Simulation summary

HCl adsorbed on the clean RuAl(110) surface (coverage 1.00 per nm², intact) was studied in r²SCAN+rVV10 (remark: at best metastable, as a reacted form is lower in r2SCAN+rVV10), where its minimum Cl-Ru distance between adsorbate Cl and surface Ru equals 2.56 angstrom and its maximum change in Cl–H bond length upon adsorption equals 0.012 angstrom.
Within r²SCAN+rVV10, SiH3Cl on Ru(0001) bearing a (2×2) quarter layer of O at hcp sites (coverage 0.99 per nm², intact) (remark: at best metastable, as a reacted form is lower in r2SCAN+rVV10) is found to have a minimum Cl-Ru distance between adsorbate Cl and surface Ru of 2.57 angstrom, a maximum change in Si–Cl bond length upon adsorption of 0.055 angstrom and a maximum change in Si–H bond length upon adsorption of -0.004 angstrom.